Computed values

hydrogen interstitial (H_i) in low-density amorphous InGaZnO$_{4}$, density 5.24 g/cc, mean value over samples by HISS + transition-state theory with r2SCAN prefactors (remark: a learned potential made the glass; the activation energy is too high, to judge by measurements) -> E$_{a}$ of defect diffusion in charge state +1, 100–400 °C 1.37 eV
H at an interstitial site in amorphous In-Ga-Zn oxide (In:Ga:Zn = 1:4:1 at. ratio), 174-atom model no. 2 by HSE06 (relaxed in HSE06) + transition-state theory with r2SCAN prefactors (remark: a learned potential made the glass; the activation energy is too high, to judge by measurements) -> E$_{a}$ of defect diffusion in charge state +1, 100–400 °C 1.34 eV, log10 of the diffusion pre-exponential factor D$_{0}$ in cm²/s, charge state +1, 100 to 400 °C -1.8
hydrogen interstitial (H_i) in amorphous In-Ga oxide with In:Ga = 1:5, mean value over samples by r2SCAN + transition-state theory (remark: a learned potential made the glass; the activation energy is too high, to judge by measurements) -> E$_{a}$ of defect diffusion in charge state +1, 100–400 °C 1.33 eV
hydrogen interstitial (H_i) in amorphous In-Zn oxide with In:Zn = 1:1, 162-atom model no. 6 by HISS + transition-state theory with r2SCAN prefactors (remark: a learned potential made the glass; the activation energy is too high, to judge by measurements; the highest saddle's energy is only estimated) -> E$_{a}$ of defect diffusion in charge state +1, 100–400 °C 1.14 eV, log10 of the diffusion pre-exponential factor D$_{0}$ in cm²/s, charge state +1, 100 to 400 °C -1.5
an O vacancy in amorphous Ga-Zn oxide (Ga:Zn = 5:1), 174-atom sample no. 1 by HSE06 + transition-state theory with r2SCAN prefactors (remark: a learned potential made the glass; not checked against measurements; corrected for the glass's own relaxation; a lower path may be missing) -> E$_{a}$ of defect diffusion in charge state +2, 100–400 °C 1.93 eV, log10 of the diffusion pre-exponential factor D$_{0}$ in cm²/s, charge state +2, 100 to 400 °C -1.6
hydrogen interstitial (H_i) in amorphous In-Ga oxide with In:Ga = 2:1, 180-atom model no. 5 by HSE06 (relaxed in HSE06) + transition-state theory with r2SCAN prefactors (remark: a learned potential made the glass; the activation energy is too high, to judge by measurements) -> E$_{a}$ of defect diffusion in charge state +1, 100–400 °C 1.19 eV, log10 of the diffusion pre-exponential factor D$_{0}$ in cm²/s, charge state +1, 100 to 400 °C -1.5
hydrogen interstitial (H_i) in amorphous In-Ga oxide with In:Ga = 1:2, 180-atom model no. 5 by r2SCAN + transition-state theory (remark: a learned potential made the glass; the activation energy is too high, to judge by measurements) -> E$_{a}$ of defect diffusion in charge state +1, 100–400 °C 1.23 eV, log10 of the diffusion pre-exponential factor D$_{0}$ in cm²/s, charge state +1, 100 to 400 °C -0.8
oxygen vacancy in amorphous indium–gallium–zinc oxide (In:Ga:Zn atomic ratio 1:2:1), 171-atom model no. 3 by DD-PBE0 + transition-state theory with r2SCAN prefactors (remark: a learned potential made the glass; not checked against measurements; the highest saddle's energy is only estimated; corrected for the glass's own relaxation) -> E$_{a}$ of defect diffusion in charge state +2, 100–400 °C 1.57 eV, log10 of the diffusion pre-exponential factor D$_{0}$ in cm²/s, charge state +2, 100 to 400 °C -1.9
interstitial H in amorphous In-Ga oxide (In:Ga = 1:1), 180-atom sample no. 3 by HSE06 (relaxed in HSE06) + transition-state theory with r2SCAN prefactors (remark: a learned potential made the glass; the activation energy is too high, to judge by measurements) -> E$_{a}$ of defect diffusion in charge state +1, 100–400 °C 1.43 eV, log10 of the diffusion pre-exponential factor D$_{0}$ in cm²/s, charge state +1, 100 to 400 °C -0.6
hydrogen interstitial (H_i) in amorphous In-Ga oxide with In:Ga = 3:1, 180-atom model no. 7 by DD-PBE0 + transition-state theory with r2SCAN prefactors (remark: a learned potential made the glass; the activation energy is too high, to judge by measurements) -> E$_{a}$ of defect diffusion in charge state +1, 100–400 °C 1.20 eV, log10 of the diffusion pre-exponential factor D$_{0}$ in cm²/s, charge state +1, 100 to 400 °C -0.9
interstitial H in amorphous In-Zn oxide (In:Zn = 1:3), 153-atom sample no. 4 by r2SCAN + transition-state theory (remark: a learned potential made the glass; the activation energy is too high, to judge by measurements) -> E$_{a}$ of defect diffusion in charge state +1, 100–400 °C 0.99 eV, log10 of the diffusion pre-exponential factor D$_{0}$ in cm²/s, charge state +1, 100 to 400 °C -1.1
O vacancy in amorphous Ga–Zn–O with a cation ratio Ga:Zn of 1:1, mean value over samples by DD-PBE0 + transition-state theory with r2SCAN prefactors (remark: a learned potential made the glass; not checked against measurements) -> E$_{a}$ of defect diffusion in charge state +2, 100–400 °C 1.83 eV
H at an interstitial site in amorphous In-Ga-Zn oxide (In:Ga:Zn = 2:1:3 at. ratio), 162-atom model no. 7 by r2SCAN + transition-state theory (remark: a learned potential made the glass; the activation energy is too high, to judge by measurements) -> E$_{a}$ of defect diffusion in charge state +1, 100–400 °C 1.20 eV, log10 of the diffusion pre-exponential factor D$_{0}$ in cm²/s, charge state +1, 100 to 400 °C -1.5
oxygen vacancy in amorphous indium–gallium–zinc oxide (In:Ga:Zn atomic ratio 2:1:1), 171-atom model no. 8 by DD-PBE0 + transition-state theory with r2SCAN prefactors (remark: a learned potential made the glass; not checked against measurements) -> E$_{a}$ of defect diffusion in charge state +2, 100–400 °C 1.57 eV, log10 of the diffusion pre-exponential factor D$_{0}$ in cm²/s, charge state +2, 100 to 400 °C -2.2
interstitial H in amorphous In-Ga-Zn oxide (In:Ga:Zn = 3:2:1), 174-atom sample no. 8 by HISS + transition-state theory with r2SCAN prefactors (remark: a learned potential made the glass; the activation energy is too high, to judge by measurements) -> E$_{a}$ of defect diffusion in charge state +1, 100–400 °C 1.07 eV, log10 of the diffusion pre-exponential factor D$_{0}$ in cm²/s, charge state +1, 100 to 400 °C -2.1
an O vacancy in amorphous Ga-Zn oxide (Ga:Zn = 2:1), 168-atom sample no. 8 by r2SCAN + transition-state theory (remark: a learned potential made the glass; not checked against measurements; corrected for the glass's own relaxation) -> E$_{a}$ of defect diffusion in charge state +2, 100–400 °C 1.42 eV, log10 of the diffusion pre-exponential factor D$_{0}$ in cm²/s, charge state +2, 100 to 400 °C -2.3
oxygen vacancy in amorphous indium–gallium–zinc oxide (In:Ga:Zn atomic ratio 1:3:2), 168-atom model no. 8 by DD-PBE0 + transition-state theory with r2SCAN prefactors (remark: a learned potential made the glass; not checked against measurements) -> E$_{a}$ of defect diffusion in charge state +2, 100–400 °C 1.59 eV, log10 of the diffusion pre-exponential factor D$_{0}$ in cm²/s, charge state +2, 100 to 400 °C -0.9
oxygen vacancy in amorphous indium–gallium–zinc oxide (In:Ga:Zn atomic ratio 4:1:1), 174-atom model no. 4 by HSE06 + transition-state theory with r2SCAN prefactors (remark: a learned potential made the glass; not checked against measurements; corrected for the glass's own relaxation) -> E$_{a}$ of defect diffusion in charge state +2, 100–400 °C 1.56 eV, log10 of the diffusion pre-exponential factor D$_{0}$ in cm²/s, charge state +2, 100 to 400 °C 0.0
O vacancy in amorphous In–Zn–O with a cation ratio In:Zn of 1:2, 156-atom model no. 2 by HSE06 (relaxed in HSE06) + transition-state theory with r2SCAN prefactors (remark: a learned potential made the glass; not checked against measurements; corrected for the glass's own relaxation) -> E$_{a}$ of defect diffusion in charge state +2, 100–400 °C 1.16 eV, log10 of the diffusion pre-exponential factor D$_{0}$ in cm²/s, charge state +2, 100 to 400 °C -0.4